Computed values

* InGaZnO4 (amorphous, low density, 5.24 g/cm³), In atom (bonded to 5 O; to 4 O without the defect; 2.82 Å from the defect) at an O vacancy holding one H (charge +1; as H on metal; the missing O was bonded to 2 In and 2 Zn; nearest metals Zn at 1.7 Å, In at 2.3 Å, Zn at 2.4 Å, In at 2.8 Å and Zn at 4.3 Å): r2SCAN (remark: such values missed their lab check, which had only other elements; a learned potential made the glass; includes a lasting rearrangement of the glass; the sign means little, as η is near 1) quadrupole coupling C_Q of ¹¹⁵In 233 MHz, field-gradient asymmetry η 0.93